DFT results

According to r2SCAN+rVV10, Cl₆CsHPd [P-1] has a formation energy from the elements of -1.02 eV/atom.